DFT (r2SCAN) gives MgRhAg2 (#123) a mean interband ε2 from 800 to 2500 nm of 19.

DFT (r2SCAN) predicts that In2SnTeO8 (#65) has an electrons per atom (filled shells, Sn 5p) of 0.9, a band centre from the valence band top (filled shells, Sn 5p) of -3.80 eV, an electrons per atom (filled shells, Te 5s) of 0.7, a band centre from the valence band top (filled shells, Te 5s) of -9.71 eV, an electrons per atom (filled shells, Te 5p) of 1.3 and a band centre from the valence band top (filled shells, Te 5p) of -5.51 eV.